Calculated properties

Crystal; Space group; Case; Theory; Remark; Result; experimental value
orthorhombic SrLaFeO4; Cmcm; -; PW91; -; "electronic DOS in a window of about ±0.4 eV centered on the Fermi energy 0.304 states/eV per atom; spin polarization near the Fermi level -50.94 %"; -
MoReS2Te2; Imm2; +1.2% biaxial strain in the (001) plane; WC; -; electronic DOS in a window of about ±0.4 eV centered on the Fermi energy 0.439 states/eV per atom; -
monoclinic Ti4Pt3RuSi8; Pm; -; r²SCAN; -; electronic DOS in a window of about ±0.4 eV centered on the Fermi energy 0.543 states/eV per atom; -
Au2AgIn3Sn6; Cm; -; r²SCAN; -; electronic DOS in a window of about ±0.4 eV centered on the Fermi energy 0.384 states/eV per atom; -
monoclinic Sn4S5Se3; Cm; using the Mo4S5Se3 cell parameters; GGA-PBE; -; electronic DOS in a window of about ±0.4 eV centered on the Fermi energy 0.393 states/eV per atom; -
cubic Zn4TeO7; F-43m; -; PBEsol+D3; doubtful; electronic DOS in a window of about ±0.4 eV centered on the Fermi energy 0.048 states/eV per atom; -
orthorhombic Hf2WVO8; Cmmm; -1% equibiaxial strain in (100); r²SCAN; -; "electronic DOS in a window of about ±0.4 eV centered on the Fermi energy 0.286 states/eV per atom; spin polarization near the Fermi level 75.25 %; largest atomic spin magnetic moment 1.899 Bohr magnetons; E(ε) − E(0) 4.017 meV/atom; ⟨σ∥⟩ (tension positive) -5.522 GPa"; -
monoclinic W2MoReTe8; Pm; -; LDA; -; electronic DOS in a window of about ±0.4 eV centered on the Fermi energy 0.371 states/eV per atom; -
TaWMo2N4; Pmm2; -; r²SCAN; -; electronic DOS in a window of about ±0.4 eV centered on the Fermi energy 0.451 states/eV per atom; -
orthorhombic HfVO4; Pmc2_1; -; GGA-PBEsol; -; "electronic DOS in a window of about ±0.4 eV centered on the Fermi energy 0.227 states/eV per atom; spin polarization near the Fermi level 76.27 %; largest atomic spin magnetic moment 0.728 Bohr magnetons"; -
orthorhombic RuMo3Si8; Cmmm; -; GGA-PBE; -; electronic DOS in a window of about ±0.4 eV centered on the Fermi energy 0.350 states/eV per atom; -
orthorhombic TiMo2WTe8; Pmm2; +1.5% equibiaxial strain in (010); r2SCAN+rVV10; -; electronic DOS in a window of about ±0.4 eV centered on the Fermi energy 0.329 states/eV per atom; -
trigonal WMoB4; P-3m1; P-3m1-ordered, unlike-pair fraction 0%; LDA; -; electronic DOS in a window of about ±0.4 eV centered on the Fermi energy 0.289 states/eV per atom; -
orthorhombic CsTeSeO6; Imma; -; rev-vdW-DF2; -; electronic DOS in a window of about ±0.4 eV centered on the Fermi energy 0.092 states/eV per atom; -
orthorhombic Ti3NbCo12; Cmmm; -; GGA-PBE; -; electronic DOS in a window of about ±0.4 eV centered on the Fermi energy 1.193 states/eV per atom; -
monoclinic Ti2CN; Cm; -; GGA-PBEsol; -; electronic DOS in a window of about ±0.4 eV centered on the Fermi energy 0.304 states/eV per atom; -
LiCo6P4; P-6m2; +1.5% biaxial strain in the (10-10) plane; GGA-PBEsol; -; electronic DOS in a window of about ±0.4 eV centered on the Fermi energy 0.612 states/eV per atom; -
orthorhombic MgCo3Ni3Sn6; Cmm2; -; GGA-PBE; -; "electronic DOS in a window of about ±0.4 eV centered on the Fermi energy 0.582 states/eV per atom; spin polarization near the Fermi level -7.65 %; largest atomic spin magnetic moment 0.639 Bohr magnetons"; -
MnCo; P4/mmm; on the lattice of MnPd; PBE+rVV10L; -; "electronic DOS in a window of about ±0.4 eV centered on the Fermi energy 1.589 states/eV per atom; spin polarization near the Fermi level -56.16 %; largest atomic spin magnetic moment 3.582 Bohr magnetons"; -
orthorhombic Ga6SbBi5; Pmm2; +1.6% axial strain in the [100] direction; LDA; -; electronic DOS in a window of about ±0.4 eV centered on the Fermi energy 0.107 states/eV per atom; -
HfTiV2O8; Cmm2; -; r²SCAN; -; "electronic DOS in a window of about ±0.4 eV centered on the Fermi energy 0.248 states/eV per atom; spin polarization near the Fermi level 99.71 %; largest atomic spin magnetic moment 1.155 Bohr magnetons"; -
Ag5CuSn2; Pm; -2% uniaxial strain along [010]; r²SCAN; -; "electronic DOS in a window of about ±0.4 eV centered on the Fermi energy 0.251 states/eV per atom; E(ε) − E(0) 2.028 meV/atom; longitudinal stress in uniaxial tension (+) or compression (−) -1.869 GPa"; -
tetragonal TaNbRu2; P4mm; +4.5% equibiaxial strain in (110); r²SCAN; -; "electronic DOS in a window of about ±0.4 eV centered on the Fermi energy 0.768 states/eV per atom; E(ε) − E(0) 55.25 meV/atom; ⟨σ∥⟩ (tension positive) 11.17 GPa"; -
monoclinic NbWHf2O8; Cm; using the NbWTi2O8 cell parameters; r²SCAN; -; electronic DOS in a window of about ±0.4 eV centered on the Fermi energy 0.149 states/eV per atom; -
cubic Pb2FeNbO6; Fm-3m; FM state; GGA-PBEsol; -; "electronic DOS in a window of about ±0.4 eV centered on the Fermi energy 0.303 states/eV per atom; spin polarization near the Fermi level -88.60 %; largest atomic spin magnetic moment 0.908 Bohr magnetons"; PbFe0.5Nb0.5O3 (alloy, rhombohedral perovskite, R3): ordered moment 2.55 μB (polycrystal, for Fe, 4.2 K, neutron diffraction)
orthorhombic InB2P3; Cmcm; -; LDA; -; electronic DOS in a window of about ±0.4 eV centered on the Fermi energy 0.253 states/eV per atom; -
monoclinic WO2; -; using the HfO2 cell parameters; GGA-PBEsol; -; electronic DOS in a window of about ±0.4 eV centered on the Fermi energy 0.729 states/eV per atom; -
cubic WAl12; Im-3; -; GGA-PBE; -; electronic DOS in a window of about ±0.4 eV centered on the Fermi energy 0.317 states/eV per atom; -
trigonal CoZnO2; P3m1; -1.2% equibiaxial strain in (0001); GGA-PBEsol; doubtful; "electronic DOS in a window of about ±0.4 eV centered on the Fermi energy 0.554 states/eV per atom; spin polarization near the Fermi level -73.31 %"; -
VO2; I4/m; at 10 GPa; LDA; doubtful: the average over energy may be far from the value at the Fermi level itself, and can even change the other way; "electronic DOS in a window of about ±0.4 eV centered on the Fermi energy 0.474 states/eV per atom; spin polarization near the Fermi level 71.16 %"; -
tetragonal KNb4O5F; P4/mmm; sheared by +3.6% between the [100] and [001] axes; LDA; -; electronic DOS in a window of about ±0.4 eV centered on the Fermi energy 0.244 states/eV per atom; -
hexagonal TaNb5C6; P-6m2; -; r²SCAN; -; electronic DOS in a window of about ±0.4 eV centered on the Fermi energy 0.714 states/eV per atom; -